{"compound": "monoclinic As2Se3", "space_group": "P21/c", "system": "Er-for-As substitution, 4e position, CN = 3 (Se), average neighbour distance 2.42 Å", "method": "r2SCAN+rVV10", "distance from the Er atom to its nearest neighbour, Se (charge +2) [Å]": 2.79, "displacement of the Er atom from the lattice site (charge +2) [Å]": 1.23, "distance from the Er atom to its nearest neighbour, Se (charge 0) [Å]": 2.75, "displacement of the Er atom from the lattice site (charge 0) [Å]": 0.72}